| Formula | Symmetry | Case | Functional | Remark | Computed band gap [eV] |
|---|---|---|---|---|---|
| CGe₁₀Si | Cm | pressurized to 2 GPa | HSE06 | - | 0.00 |
| Al₆Nb | C2/m | uniaxial strain ∥ [001]: +0.8% | r²SCAN+SOC | - | 0.00 |
| Rb2GeSb2 | Ibam | on the lattice of Rb2SnSb2 | LDA | - | 0.40 |
| Al₂As₃B₅N₄ | R3m | - | GFN1-xTB (tight binding) | - | 0.00 |
| AsLiMn | P4/nmm | under biaxial strain of +0.5% in the (100) plane | LDA | doubtful: the gap is so narrow that the bands may be crossed or inverted | 0.09 |
| IrRe₃ | Pm3̄m | under biaxial strain of -1% in the (001) plane | r2SCAN | - | 0.00 |
| C₃H₁₂GaN | R3m | - | HSE06+D3(BJ) | - | 6.83 |
| FeHf₂Mg | P4/mmm | - | PBEsol | - | 0.00 |
| anosovite-type N₅Ta₃ | - | - | PBE0 | doubtful: the step to a band edge, which was taken from another method's bands, may not hold here | 2.89 |
| Co₇Rh | P6̄m2 | - | HSE06 | - | 0.00 |
| SSb₄Sc₅ | I4/mmm | - | HLE17 | - | 0.00 |
| BaSrS2O8 | P-3m1 | - | LDA | - | 4.87 |